[r2SCAN] Hf2CuAg3 [P4mm, no. 99]: small-sphere absorption in water over the 400–700 nm range = 15 μm²/μm³, small-sphere absorption in water over the 700–1350 nm range = 5.2 μm²/μm³
[r2SCAN] Na7Ga2P5 [P21/m, no. 11]: atomic volume = 20.2 Å³/atom
[r2SCAN] Ca2HfS4 [Cmmm, no. 65]: hafnium 5d occupation number per atom = 2.5, sulfur 3p occupation number per atom = 5.1, occupied S 3p band center relative to the valence band maximum = -1.83 eV
[r²SCAN + SOC] BaLaZnNbO6 [P1]: valence-band spin splitting Δv = 3 meV, linear spin-splitting coefficient for holes = 0.12 eV Å, CB spin splitting = 20 meV
[r²SCAN+rVV10] C3H7N2NaO5 [P212121, no. 19]: enthalpy of formation = -0.67 eV/atom
[HSE06] C6H2F4 [P21/c, no. 14]: calculated lowest direct bandgap = 5.33 eV, calculated Eg (with SOC) = 4.94 eV
[r2SCAN] Mg2ZrTi [P4mm, no. 99]: plasma frequency ωp = 3.71 eV, root mean square (RMS) electron velocity on the Fermi surface = 4.58 ×10⁵ m/s, ρ0 × λ = 19.0 ×10⁻¹⁶ Ω m², ħω_p,min = 2.81 eV, maximum Drude plasma frequency = 4.08 eV, ρλ product along the best axis = 15.1 ×10⁻¹⁶ Ω m²
[r2SCAN] NaAgF5 [C2/c, no. 15]: CIE L* = 68, CIE a* = -1, CIE b* = 3, chroma (C*ab) = 3
[r2SCAN] RhPt5In2 [Pbam, no. 55]: rhodium 4d occupation number per atom = 8.3, occupied Rh 4d band center relative to the Fermi level = -2.15 eV, platinum 5d occupation number per atom = 9.0, occupied Pt 5d band center relative to the Fermi level = -3.21 eV, indium 5s occupation number per atom = 1.1, occupied In 5s band center relative to the Fermi level = -6.45 eV
[r²SCAN shifted to the HSE06 gap] MgCr2S4 [Fd-3m]: α_dir(589 nm) = 0.00 per μm, ideal solar conversion efficiency of a 0.5 micron thick PV cell without phonon-assisted absorption = 4.7 %
[r2SCAN] Sc2CuGa3 [P3m1, no. 156]: enthalpy of formation = -0.63 eV/atom
[r2SCAN] RaHf(PO4)2 [C2/m, no. 12]: effective mass of electrons = 1.00 m_0